{"formula": "ZrAgGa", "sg": "No. 38", "xc": "PET-OMat-S (machine-learned potential)", "E_form [eV/atom]": -0.34}
{"formula": "Li2MgZnBi2", "sg": "P-4m2", "case": "on the lattice of Li2MgZnSb2", "xc": "PBEsol", "min. optical phonon freq. at Γ (imag. as negative) [1/cm]": 32.71}
{"formula": "La4YLiS8", "sg": "No. 82", "xc": "PBEsol", "average electron effective mass [m₀]": 0.61}
{"formula": "HgCdSSe", "sg": "No. 186", "xc": "PET-OMat-S (machine-learned potential)", "arithmetic mean of the Voigt and Reuss shear moduli [GPa]": 14.94, "E_Hill [GPa]": 40.48, "elastic stiffness constant C11 [GPa]": 67.06, "elastic stiffness constant C12 [GPa]": 39.20, "elastic stiffness constant C13 [GPa]": 31.69, "elastic stiffness constant C33 [GPa]": 78.05}
{"formula": "Mo2GeSi3", "sg": "No. 129", "xc": "r2SCAN", "theoretical energy band gap [eV]": 0.00}
{"formula": "LiLa2AuO2Se2", "sg": "No. 115", "xc": "TM", "mh* (harmonic average over directions) [m₀]": 0.513}
{"formula": "Rb2GaH5", "sg": "No. 107", "case": "on the lattice of Rb2AuH5", "xc": "r2SCAN", "theoretical minimum direct band gap [eV]": 1.470}
{"formula": "Ag4SnSb", "sg": "No. 123", "case": "+1% biaxial strain in the (110) plane", "xc": "OFR2", "cell volume per atom [Å^3/atom]": 19.9}